Computed values

P21/c Hf0.5Zr0.5O2 with 6.25% of the cations replaced by Sn, on a (001) polar-phase template at 0% epitaxial strain, in its own energetically favored orientation, one Hf15Zr15Sn2O64 quasirandom configuration by HSE06 on r2SCAN+rVV10 geometries (remark: not checked against measurements) => calculated Eg (counting any defect levels) 5.28 eV
β-Si3N4 [P63/m, no. 176], Fe interstitial defect (Fe(i)), charge +2, spin 2, about Ci symmetry, nucleus: Fe with 6 N at 2.38 Å, part of the defect and with the most spin by DD-PBE0 on HSE06 geometries => Voronoi atomic spin population ρ 3.733 electrons
gaseous NbOF2⁻, singlet, anion of: difluorooxoniobium by ωB97M-V//ωB97X-D3(BJ) => electronic energy of the triplet state with respect to the singlet state 0.25 eV
reaction MoCp(CO)2(NO)(g) + 14/5 CH3OH(g) → Mo(s) + 3/5 CpH(g) + 29/5 HCHO(g) + HCN(g) by ωB97M-V with measured sublimation enthalpies (remark: this method missed its lab check) => ΔH_298K for the reaction 3.06 eV
PH/Rh(111) by RPBE//rev-vdW-DF2 (remark: the same calculation in rev-vdW-DF2 missed its lab check) => formation energy relative to PH3(g) and H2(g) -1.63 eV
dimer-reconstructed Si(100)-(2×1) surface with each dimer atom capped by one F, etch step (*Ge)(*Si)(*SiF)SiF + HF(g) → (*Ge)(*Si)SiF2 + *SiHF (HF breaking the Si-Si dimer bond; Ge in place of one of the site's Si neighbours), 1.18 nm² surface cell by ωB97M-V//r2SCAN+rVV10 (remark: r2SCAN+rVV10 missed its lab check on barriers) => barrier height measured from the adsorbed state 1.69 eV, energy of the transition state relative to the isolated reactants 1.28 eV, Eb,rev 3.02 eV
O2 adsorbed on Ru(0001) precovered with 1.3 (Cp) per nm², 1.59 nm² cell by optB88-vdW//rev-vdW-DF2 (remark: the same calculation in rev-vdW-DF2 missed its lab check on clean surfaces; an adsorbed state may be short-lived; it may split as it lands) => energy of adsorption (negative = exothermic) -2.43 eV
gas-phase ion-pair formation e⁻ + Zr(OMe)4(CO) → Zr(OMe)3(CO)⁺ + OCH3⁻ + e⁻ by B2GP-PLYP-D3(BJ)//ωB97X-D3(BJ) (remark: not checked against measurements) => minimum energy thermochemically required for the reaction at 0 K 8.30 eV
monoclinic HfO2 [P21/c, no. 14], Ba-on-Hf substitution (BaHf) by r2SCAN (remark: this charge state isn't settled) => Ba–O nearest-neighbour bond length for charge +4 2.38 Å, off-centre displacement of the Ba atom at charge +4 0.63 Å, Ba–O nearest-neighbour bond length for charge +2 2.40 Å, off-centre displacement of the Ba atom at charge +2 0.88 Å, Ba–O nearest-neighbour bond length for charge 0 2.35 Å, off-centre displacement of the Ba atom at charge 0 0.36 Å
orthorhombic TiNi2Cu [Pmmn, no. 59], structure optimized with r2SCAN, axes chosen so that b > c > a by r2SCAN + Boltzmann transport with a constant mean free path (remark: this method missed its lab check; so anisotropic that a polycrystal's value can lie far from the mean) => 1/(e·abs(mean RH)) at 295 K 7.45 ×10²² cm⁻³, μH(295 K) per nm of mean free path 0.713 cm²/(V s)
amorphous multicomponent oxide with In, Ga and Zn cations in a mole ratio of 5:1:6, O atom (bonded to 2 In and 2 Zn at 1.97 to 2.33 Å), defect-free, melt-quenched sample 2 by r2SCAN with semicore states (remark: such values missed their lab check; a learned potential made the glass; the sign means little, as η is near 1) => ¹⁷O C_Q 2.15 MHz
cubic TiC [Fm-3m, no. 225], Ru interstitial defect (Ru(i)) by RPBE on r2SCAN geometries (remark: not checked against measurements) => dissolution energy of Ru, referenced to bulk Ru 7.29 eV
amorphous SiO2, reaction Si-O + HF → Si-F + H-O of one molecule with one Si-O bond, at one 1.65 Å bond picked for a low product, with the attacked Si bonded to 4 O, and the leaving O to 2 Si at an angle of 157° to the bond by transition-state theory on r2SCAN+rVV10 (remark: not checked against measurements; a learned potential made the glass; may be several orders of magnitude too high; no tunnelling or back reaction) => log10 rate coefficient (s⁻¹, molecule already at the bond, 25 °C) -1.3, base-10 logarithm of the per-bond reaction rate in s⁻¹ under equilibrium with the gas phase (p = 1 bar, T = 25 °C) -4.1
InGaZnO4 in a low-density amorphous state at 5.53 g/cm³, In atom (with a share of the trapped electrons; neighbours O at 2.11, 2.13 and 2.41 Å; nearest metal Zn at 2.61 Å; 4.38 Å from the defect) at interstitial H (charge -1; as a hydroxyl; nearest metals Zn at 2.5 Å, Zn at 2.5 Å, Zn at 2.7 Å, Zn at 3.2 Å and Zn at 3.6 Å) by HSE06 ΔSCF on r2SCAN geometries (remark: not checked against measurements; a learned potential made the glass; it may ionize in a larger cell; metals trap two of the electrons, and in HSE06 such forms are almost never as stable as charge +1; includes a lasting rearrangement of the glass; without the cell's charged background, about 0.2 eV higher per unit of positive charge) => In 3d binding energy relative to the average for indium in the defect-free film -0.87 eV
extra Cu atom in OSG (SiCOH) in which one quarter of the bridges are CH2, charge q = +1, EF − E_VBM = Eg/2, mean of the per-cell minimum-energy sites by HSE06 on r2SCAN geometries (remark: not checked against measurements; the glass is a bond-switching model) => solution energy referenced to the isolated Cu atom -1.08 eV
w-Al0.75Sc0.25N:Y with Y at 12.5% of cation sites, fully relaxed, single Al30Sc12Y6N48 SQS by r2SCAN+rVV10 => mean Bader net atomic charge on aluminum 2.49 e, mean Bader net atomic charge on yttrium 1.97 e, mean Bader net atomic charge on scandium 1.88 e, mean Bader net atomic charge on nitrogen -2.27 e